First-principles data

r2SCAN predicts that interstitially incorporated Ta in amorphous Cu$_{50}$Zr$_{50}$ (relaxed from the largest voids, site-averaged) (remark: a learned potential made the glass) has a local magnetic moment of Ta in the relaxed position of 0 μB and an equilibrium distance between Ta and the closest atom of 2.56 Å.